HSE06 gives NaBaAgTiS₄ (space group I-4, #82) an energy of formation of -1.41 eV/atom.

r²SCAN predicts that Hf₃TiC₂S₂ (space group P-6m2, #187) has an energy of formation of -1.51 eV/atom.

PBEsol gives Al₂SSe₂ (space group Immm, #71) an energy of formation of -0.81 eV/atom.

PET-OMat-S (machine-learned potential) predicts that Fe₅Si (space group Cmmm, #65) has an energy of formation of -0.18 eV/atom.

r²SCAN gives SrLa2Nb2O9 (space group I4/mmm) an energy of formation of -3.41 eV/atom.

MACE-MPA-0 (machine-learned potential) predicts that ZrW₂MoC₄ (space group C2/m, #12) has an energy of formation of -0.15 eV/atom.

LDA gives In3AlP3As (space group Amm2) (remark: doubtful: it includes the strain energy of another functional's geometry) an energy of formation of -0.28 eV/atom.

PBEsol predicts that Ag₂CuSiO₄ (space group I-4, #82) has an energy of formation of -1.15 eV/atom.